{"formula": "MgZrZn2", "sg": "P4/mmm, #123", "xc": "DFT-r2SCAN", "average imaginary part of the interband relative permittivity (800–2500 nm)": 37}